DFT results

calcium metagermanate wollastonite in P-1 | HSE | theoretical minimum vertical gap between the valence and conduction bands: 5.55 eV | theoretical band gap with SOC: 5.42 eV
MgBeSe2 in I-42d | HSE | volume: 21.3 Å3/atom
Ba2Si5N8 in Pmn21 | r²SCAN with the gap of HSE06, with independent particles | highest principal refractive index n$_{max}$ (532 nm): 2.16
Mo$_4$N$_3$ in I4/mmm | r²SCAN | formation energy from the elements: -0.23 eV atom⁻¹